ordered Zn$_{0.5}$Hg$_{0.5}$Te (space group #160), -1% biaxial strain in the (0001) plane by DFT (PBE) => energy relative to the unstrained cell 1.809 meV/atom, mean in-plane stress, positive in tension -0.752 GPa
ordered GaP$_{0.6}$As$_{0.4}$ (space group #160), -0.5% uniaxial strain along [0001] by GFN1-xTB (tight binding) => energy relative to the unstrained cell 0.205 meV/atom, uniaxial stress, positive in tension -0.567 GPa